Calculated properties

r2SCAN ΔSCF on HSE06 geometries run on a-ZrO2 on a-Al2O3, Zr atom (bonded to 6 O at 2.08 to 2.22 Å and 1 H at 2.15 Å; bonded to the added H; 4.8 Å into the amorphous ZrO2 from the interface) at interstitial H (charge -1; 4.0 Å into the amorphous ZrO2 from the interface) in a stack (remark: atoms' shifts narrowly missed their lab check; one small model of the interface; includes a wider rearrangement of the stack) finished: core-level Zr 3d binding-energy shift (relative to the same atom without the defect) = -0.21 eV